Calculated properties

Co(0001) clean surface, reaction B2H6 → H* + B2H5* (dissociative adsorption), 0.84 nm² surface cell | r2SCAN+rVV10 | change in the pre-reaction adsorption energy on including ZPE -0.09 eV | ΔE_ZPE of the product state, referenced to the separated reactants -0.09 eV
SnO2(110) (rutile, P4_2/mnm, clean surface), etch step ClF3(g) → ClF2 (on 1 O) + F (on 1 Sn) (ClF3 breaking its Cl-F bond), 1.29 nm² surface cell | r2SCAN+rVV10 (remark: sensitive to the slab's thickness) | ZPE(adsorbed reactant state) − ZPE(separated reactants) 0.03 eV | vibrational zero-point correction to the product energy with respect to the infinitely separated reactants 0.03 eV
Si(100)-(2×1) with H-Si-Si-H surface dimers, reaction Si-H* + VO(OiPr)3 → Si-VO(OiPr)2* + iPrOH (ligand exchange on a hydrogen-ended surface), 1.18 nm² surface cell | r2SCAN+rVV10 | change in the pre-reaction adsorption energy on including ZPE 0.00 eV | zero-point vibrational contribution to the energy of reaction, from isolated reactants to isolated products 0.09 eV
fluorinated α-Al2O3(0001) with 10.2 F/nm², ligand transfer F* + TiCl4 → Cl* + TiFCl3, which hands Cl to a top Al atom (originally bonded to 2 O and 2 F; already with 1 Cl in place of as many F), 1.37 nm² surface cell | r2SCAN+rVV10 (remark: the starting surface has a lower form) | ZPE contribution to the adsorption energy of the unreacted adsorbed state 0.03 eV | difference in zero-point vibrational energy between the separated products and the separated reactants 0.00 eV
bare Ge(100), with buckled dimers (p(2×2)), reaction Ti(NMe2)4 → Ti(NMe2)3* + NMe2* (dissociative adsorption), 1.28 nm² surface cell | r2SCAN+rVV10 (remark: a more strongly bound state lies off this path) | change in the pre-reaction adsorption energy on including ZPE 0.06 eV
bare GaP(110), etch step HCl(g) → Cl (on 1 Ga) + H (on 1 P) (HCl splitting its H-Cl bond, starting over Ga and P), 1.25 nm² cell | r2SCAN+rVV10 | ZPE contribution to the adsorption energy of the unreacted adsorbed state 0.04 eV | zero-point contribution to the reaction energy, referenced to the separated reactants and taken to the product 0.07 eV
H-terminated Si0.5Ge0.5(100)-(2×1) surface with one H per dimer atom, etch step (*Ge)2(*SiH)GeH + I(g) → (*Ge)2(*SiH)Ge• + HI(g) (I• taking H), 1.22 nm² surface cell | r2SCAN+rVV10 (remark: one random arrangement of the alloy; without the halogen atom's spin-orbit coupling) | ZPE contribution to the adsorption energy of the unreacted adsorbed state -0.08 eV